DFT results

| Compound | Space group | Theory | Result |
|---|---|---|---|
| SrTiTaIr2 | I-4m2 | r2SCAN | field gradient Vzz (Sr) 4.47 ×10²¹ V/m²; field gradient's asymmetry (Sr) 0.00; quadrupole coupling size (Sr) 32.9 MHz; highest NQR line (Sr) 5.49 MHz; field gradient Vzz (Ti) 5.03 ×10²¹ V/m²; field gradient's asymmetry (Ti) 0.00 |
| HfTiCu3 | P4/nmm | r2SCAN | sizes of spin moments (with spin-orbit coupling, Hf) 0.16 μB |